DFT results

Task: estimate the r2SCAN result for GaSbO4 (gallium antimonate) (Pnc2).
Answer: crystal density 6.68 g cm⁻³, energy above the lowest-energy combination of other phases 23 meV per atom and cohesive energy 4.57 eV/atom
In the lab, GaSbO4 (tetragonal, P42/mnm) shows a density of 6.54 g/cm³ (powder, experimental density).

Q: What does r2SCAN+rVV10 give for Br4Ga2Hg3S2 (P-1)?
A: The E_f is -0.7 eV/atom.

Q: What does r2SCAN give for TlSe (Fm-3m)?
A: The width of the transparency window above the lowest plasmon is 0.00 eV, the width of the spectral range with hyperbolic behavior is 0.00 eV, the CIELAB chroma is 9, the CIELAB lightness is 83, the a* value is -8 and the b* is 4.

Task: estimate the r2SCAN result for NaO5PZr (C2/c).
Answer: crystal density 3.65 g cm⁻³, energy above the lowest-energy combination of other phases 17 meV per atom and cohesive energy 5.98 eV/atom

Task: estimate the r2SCAN result for ordered Cd0.5Zn0.5SiO3 (C2/c).
Answer: E_f -2.4 eV/atom

Q: What does the Bethe-Salpeter equation (on r2SCAN's bands) give for MgB2O4 (magnesium metaborate) (P21/c) (gap: G0W0)?
A: The BSE binding energy of the lowest singlet exciton is 0.850 eV, the first bright exciton energy above S_1 is 75 meV, the energy of the first non-dark singlet exciton relative to the lowest singlet is 75 meV, the total oscillator strength f_tot of the first bright exciton is 0.28 per nm³, the first bright exciton's oscillator strength in its most strongly absorbed polarisation is 0.8 per nm³ and the ΔE_ST is 122.9 meV.

Task: estimate the a learned potential, harmonic, on a structure that the potential relaxed and DFT didn't result for BiMn2Sb (P-6m2).
Answer: lowest zone-center optical phonon frequency (MLIP, imaginary shown as negative) 92 cm⁻¹, ML-potential frequency of the top Gamma-point phonon excluding the LO shift 218 cm⁻¹, lowest cell-doubling zone-boundary phonon frequency (MLIP, imaginary modes shown as negative) 43 cm⁻¹, MLIP minimum phonon frequency ω_min (negative if imaginary, otherwise 0) 0 cm⁻¹, phonon ω_max (MLIP) 218 cm⁻¹ and mean phonon frequency ⟨ω⟩ (MLIP) 122 cm⁻¹

Q: What does r2SCAN give for CuPd2Zn (P4/mmm)?
A: The compression modulus is 169 GPa.

Task: estimate the PBEsol result for KCO3 (potassium peroxodicarbonate) (C2/c).
Answer: E_f -1.5 eV/atom

Q: What does r2SCAN+rVV10 give for pyrargyrite (silver orthothioantimonite)?
A: The magnetic moment is 0.0 μB per atom.

Task: estimate the a constant relaxation time in r2SCAN with spin-orbit coupling result for SnS2 (stannic sulfide) (R-3m) (temperature: 600, doping: 20).
Answer: Seebeck coefficient at 600 K and an electron concentration of 10²⁰ cm⁻³ in the constant relaxation time approximation -192 μV K⁻¹ and S (p-type, 10²⁰ cm⁻³, 600 K, constant τ) 395 μV K⁻¹

Task: estimate the r2SCAN+rVV10 result for AcGaO (I41/amd).
Answer: crystal density 7.44 g cm⁻³, energy above the lowest-energy combination of other phases 76 meV per atom, cohesive energy 5.49 eV/atom and D(E_F) 0.24 per eV per atom